Computed values

## monoclinic ZrO₂, nearest-neighbor Hf_Zr–Nb_Zr pair, charge -1, spin 1, about C1 symmetry, nucleus: O with 3 Zr at 2.14 to 2.22 Å and 1 Nb at 2.27 Å, 2.27 Å from the atom with the most spin
HSE results
isotropic ¹⁷O HFCC: 1.72 MHz
electron–nuclear dipolar coupling constant T for ¹⁷O (A∥ = A_iso + 2T): 1.03 MHz
¹⁷O NQCC: -1.15 MHz
electric field gradient asymmetry parameter: 0.44
Voronoi spin population of the atom: 0.045 electrons
spin-up minus spin-down s occupation in the atom's PAW sphere: -0.001 electrons

## θ-Al₂O₃ in C2/m, nearest-neighbor Si_Al–V_O pair, charge 0, spin 1/2, on the Al site with 4 O at a mean 1.77 Å and the O site with 3 Al at a mean 1.79 Å, about C1 symmetry, nucleus: O with 1 Si at 1.75 Å and 3 Al at 1.94 to 2.10 Å, 4.46 Å from the atom with the most spin
PBEsol on HSE06 geometries results
isotropic ¹⁷O HFCC: -45.9 MHz
electron–nuclear dipolar coupling constant T for ¹⁷O (A∥ = A_iso + 2T): -5.09 MHz
¹⁷O NQCC: -2.62 MHz
Voronoi spin population of the atom: 0.036 electrons

## ferroelectric orthorhombic HfO₂, nearest-neighbor Mg_Hf–Si_Hf pair, charge -1, spin 1/2, about C1 symmetry, nucleus: O with 1 Mg at 2.03 Å and 2 Hf at 2.04 to 2.11 Å, 2.98 Å from the atom with the most spin
r2SCAN on HSE06 geometries results
remark: this charge is never the stable one; the electron may be partly the host's own; in a test radical the isotropic part was over 25% off the all-electron value
isotropic ¹⁷O HFCC: -6.21 MHz
electron–nuclear dipolar coupling constant T for ¹⁷O (A∥ = A_iso + 2T): -4.38 MHz